1. Mn2CoAl (space group F-43m), Pt substituting for Al, 1 in 8: mBEEF (remark: doubtful: the moment doesn't fit the electron count, so bands are partly filled on this k-mesh) net spin moment of the cell 65.41 μB, largest spin moment on one atom 3.618 μB
2. tetragonal Sr-Ag-Al compound SrAg2Al2 (space group P4/nmm), (110) face, 8.8 Å film: PET-OMat-S (machine-learned potential) surface energy 0.7 J/m²
3. orthorhombic Ni-Al compound Ni3Al2 (space group Fdd2), (100) face, 6.3 Å film: SOGGA (remark: doubtful: the cells may differ in a second way, such as a distortion that only some of them made, so their differences needn't come from the stated change) work function 4.8 eV
4. tetragonal Ba-Cu-In compound BaCu3In (space group I4mm): SCAN+rVV10 (remark: doubtful: it includes the strain energy of another functional's geometry) formation energy -0.1 eV per atom
5. palladium(II) selenite, neutral Pd-on-Se antisite defect (Pd_Se) in a sheet, 40-atom cell, from the pure elements: MS-PBEl (remark: doubtful: it includes the strain energy of another functional's geometry) formation energy 3.1 eV
6. Ge2As2Te5 (space group P-3m1), Pb substituting for Te (next to 3 As), 20% Pb: r2SCAN+rVV10 (remark: doubtful: two programs disagree under rev-vdW-DF2) lattice constant c 16.69 Å
7. triclinic H3 Li1 O6 Se2 (space group P1), neutral native Se interstitial (Se_i), 72-atom cell, from the pure elements: r²SCAN formation energy 2.5 eV
8. Ti2Nb3Ru5 (space group C2/m), (100) surface, 12.9 Å film: r²SCAN mean distance to the nearest neighbour 2.586 Å, distance between the film's outermost nuclei 11.47 Å, shortest distance between two atoms 2.437 Å
9. Pd2PTe3 (space group P-3m1): r2SCAN-L (remark: doubtful: it includes the strain energy of another functional's geometry) formation energy -0.2 eV per atom
10. trigonal C1 Mo1 N1 Ti1 (space group P3), neutral missing C atom (v_C), 36-atom cell: r²SCAN density of states within about 0.4 eV of the Fermi level 0.377 states/eV per atom
11. tetragonal Ti-Pd-Zn compound Ti4Pd4Zn (space group I4/mmm), (001) face, 5.7 Å film: r²SCAN surface energy 1.9 J/m²
12. tetragonal praseodymium rhodium silicide PrRh2Si2 (space group I4/mmm), (100) face, 4.0 Å film: PBEsol+U net magnetic moment 0.4 μB per atom
13. trigonal Pd-Ag-Sn compound Pd4Ag5Sn3 (space group P3m1), Bi dopant on a Sn site (Bi_Sn) (next to 6 Ag and 6 Sn), 1 in 12: r²SCAN (remark: doubtful) substitution energy 0.2 eV
14. rhombohedral Ba-Rh-Zn compound BaRh2Zn (space group R-3m), (11-20) face, 4.4 Å film: r²SCAN surface energy 1.1 J/m²
15. YNi6Ge6 (space group P6/mmm), (10-11) surface, 7.7 Å film: HSE06 work function 4.7 eV
16. monoclinic Ge3 Mo1 Si1 W1 (space group Cm), (010) face, 9.8 Å film: r²SCAN work function 4.8 eV